{"compound": "HfSi4C5", "space_group": "R3m", "method": "GFN1-xTB (tight binding)", "remark": "doubtful", "hole mass (harmonic mean over directions) [m_e]": 2.974}
{"compound": "rock-salt NaBr", "space_group": "Fm-3m", "system": "at 1.5 GPa", "method": "RPBE", "hole mass (harmonic mean over directions) [m_e]": 1.113}